Calculated properties

* La2Pt3AgAl4 (P-4m2): DFT (r2SCAN) ΔEf -1.01 eV atom⁻¹
* Rb2CuRhBr6 (P-3m1): r2SCAN+rVV10 shifted to the HSE06 gap calculated offset of the absorption onset above the band gap 0.01 eV, absorption threshold for vertical transitions at α = 10 μm⁻¹ 1.93 eV, limiting efficiency of a 0.5-micrometre-thick solar cell based on the direct absorption spectrum 29.4 %
* CoCr2GeO6 (R3): r2SCAN+U first-order pressure coefficient of the electronic gap 11.8 meV/GPa, calculated band-gap deformation potential dE_g/d ln V -2.60 eV, calculated volume deformation potential of the minimum direct band gap -2.88 eV, d ln M/d ln V 0.22, B 221 GPa
* Ba2NpO2(PO4)2 (C2/m): r2SCAN+U shortest P–O bond length 1.52 Å, shortest Np–O bond length 1.76 Å, shortest Ba–O bond length 2.66 Å
* La8P3NSe4 (R-3m): r2SCAN+rVV10 shortest La–N bond length 2.77 Å, shortest La–P bond length 2.93 Å, shortest La–Se bond length 3.05 Å
* Rb3TiSe3 (C2/m): r2SCAN+rVV10 mean Bader basin volume V_Bader of Rb 30.1 Å^3, mean Bader basin volume V_Bader of Ti 12.4 Å^3, mean Bader basin volume V_Bader of Se 45.2 Å^3
* Ba3Cr2ZrO9 (C2): r2SCAN+U C11 312 GPa, C12 81.5 GPa, C13 80.8 GPa, C22 278 GPa, C23 72.0 GPa, C33 308 GPa
* La2Rh3PdSb4 (P-4m2): DFT (r2SCAN) zz component of the La electric-field-gradient tensor in its principal axis system -1.32 ×10²¹ V/m², asymmetry parameter of the electric field gradient at La 0.60, magnitude of the La quadrupole coupling constant 6.57 MHz, maximum lanthanum nuclear quadrupole resonance (NQR) frequency 1.35 MHz, zz component of the Pd electric-field-gradient tensor in its principal axis system 0.40 ×10²¹ V/m², asymmetry parameter of the electric field gradient at Pd 0.00
* Sc5O7 (C2/m): DFT (r2SCAN) C46 14.0 GPa
* Gd2O2(CN2) (P6_3/mmc): DFT (r2SCAN) shortest C–N bond length 1.23 Å, shortest Gd–O bond length 2.27 Å
* ScRu4Sn3 (I4/mmm): DFT (r2SCAN) mean Bader basin volume V_Bader of Sc 9.7 Å^3, mean Bader basin volume V_Bader of Ru 18.3 Å^3, mean Bader basin volume V_Bader of Sn 15.7 Å^3
* thoreaulite (SnTa2O6): DFT (r2SCAN) C11 220 GPa, C12 86.4 GPa, C13 65.7 GPa, C22 219 GPa, C23 97.1 GPa, C33 223 GPa